Simulation summary

BiSbSe2Te [R-3m], sheet, 1 layer by PBE+D3(BJ) -> average distance from each atom to its closest neighbor 2.899 Å, distance between the outermost atomic planes 7.255 Å, lattice parameter along the a axis 4.142 Å
scheelite-type strontium tungstate, (001)-oriented surface, slab thickness = 5.9 Å by GGA-PBEsol -> average distance from each atom to its closest neighbor 1.898 Å, extent of the slab's atomic coordinates along the surface normal 4.698 Å, shortest interatomic contact 1.759 Å
ZrTiS2 [P4mm], (110) surface, 9.8 Å film by GGA-PBEsol -> average distance from each atom to its closest neighbor 2.457 Å, extent of the slab's atomic coordinates along the surface normal 8.179 Å, shortest interatomic contact 2.358 Å
BaCaF4 [R-3m, #166], (11-20)-oriented surface, slab thickness = 4.2 Å by GGA-PBE -> average distance from each atom to its closest neighbor 2.326 Å, extent of the slab's atomic coordinates along the surface normal 2.355 Å, shortest interatomic contact 2.274 Å
BaAg2TiSe4 [I222, #23], (010)-oriented surface, slab thickness = 11.2 Å by GGA-PBEsol -> average distance from each atom to its closest neighbor 2.539 Å, extent of the slab's atomic coordinates along the surface normal 10.84 Å, shortest interatomic contact 2.379 Å
GaAl5P2As4 [Cm], (010) surface, 12.0 Å film by GGA-PBE -> average distance from each atom to its closest neighbor 2.405 Å, extent of the slab's atomic coordinates along the surface normal 10.68 Å, shortest interatomic contact 2.342 Å
Sn2CuO3 [P4/nmm, #129], 2D sheet, 1 ML by rev-vdW-DF2 -> average distance from each atom to its closest neighbor 2.150 Å, distance between the outermost atomic planes 11.31 Å, lattice parameter along the a axis 3.824 Å
Mn3Ir [P6_3/mmc, #194], (0001)-oriented surface, slab thickness = 4.0 Å by LDA (remark: doubtful) -> average distance from each atom to its closest neighbor 2.302 Å, extent of the slab's atomic coordinates along the surface normal 1.944 Å, shortest interatomic contact 2.267 Å
cuprite cuprous oxide, (111)-oriented surface, slab thickness = 7.3 Å by r²SCAN -> average distance from each atom to its closest neighbor 1.837 Å, shortest interatomic contact 1.819 Å
SrPbTe2 [R-3m], (11-20) surface, 7.1 Å film by GGA-PBE -> average distance from each atom to its closest neighbor 3.252 Å, extent of the slab's atomic coordinates along the surface normal 4.692 Å, shortest interatomic contact 3.134 Å
ScTaPt2 [Amm2, #38], (010)-oriented surface, slab thickness = 8.7 Å by GGA-PBEsol -> average distance from each atom to its closest neighbor 2.653 Å, extent of the slab's atomic coordinates along the surface normal 7.513 Å, shortest interatomic contact 2.582 Å
LaLuCO [R3m, #160], (11-20)-oriented surface, slab thickness = 3.6 Å by GGA-PBEsol -> average distance from each atom to its closest neighbor 2.172 Å, extent of the slab's atomic coordinates along the surface normal 1.956 Å, shortest interatomic contact 2.097 Å
ScAg, (110)-oriented film, thickness ≈ 12 Å, Mg substituted for the outermost Sc by GGA-PBE -> average distance from each atom to its closest neighbor 2.903 Å, distance between the outermost atomic planes 9.555 Å, d_NN between a substituted site and the rest of the film 2.893 Å
As [Cmce], sheet, 1 layer by r2SCAN+D3(BJ) -> average distance from each atom to its closest neighbor 2.467 Å, distance between the outermost atomic planes 2.365 Å, lattice parameter along the a axis 3.622 Å, lattice parameter b 4.754 Å
LiRuGa2 [Fm-3m, #225], (110)-oriented surface, slab thickness = 10.7 Å by GGA-PBE -> average distance from each atom to its closest neighbor 2.578 Å, extent of the slab's atomic coordinates along the surface normal 9.014 Å, shortest interatomic contact 2.512 Å
NiCuAl2 [P4/mmm, #123], (110)-oriented surface, slab thickness = 4.1 Å by GGA-PBE -> average distance from each atom to its closest neighbor 2.488 Å, extent of the slab's atomic coordinates along the surface normal 2.189 Å, shortest interatomic contact 2.457 Å